DFT results

We ran hybrid DFT (HSE06) on the Hf-Cr-Mn compound Hf2Cr3Mn (space group R-3m, rhombohedral) and found that its average DOS within approximately ±0.2 eV of the Fermi level is 0.396 states/eV per atom.
We ran OFR2 on ScZr3N4 (space group Pm-3m) and found that its average DOS within approximately ±0.2 eV of the Fermi level is 0.294 states/eV per atom.